DFT results

With HSEsol, we obtain for SrAuP (P6<sub>3</sub>/mmc, #194) a mass density of 7.81 g/cm³ and a decomposition energy (negative if stable) of -129 meV atom⁻¹. Calculations on CuAs<sub>2</sub>Cl (C2/m, #12) with r²SCAN yield a mass density of 4.56 g/cm³, a decomposition energy (negative if stable) of 6 meV atom⁻¹ and an E<sub>coh</sub> of 3.06 eV per atom. With GGA-PBE, we obtain for Nb<sub>2</sub>WB<sub>2</sub> (P4/mbm, #127) a mass density of 10.52 g/cm³, a decomposition energy (negative if stable) of -1 meV atom⁻¹, an E<sub>coh</sub> of 7.61 eV per atom and a density of states at the Fermi energy of 0.27 per eV per atom. With r²SCAN, we obtain for filled skutterudite BaRu<sub>4</sub>Sb<sub>12</sub> a mass density of 8.06 g/cm³, a decomposition energy (negative if stable) of -25 meV atom⁻¹, an E<sub>coh</sub> of 3.79 eV per atom and a density of states at the Fermi energy of 0.38 per eV per atom.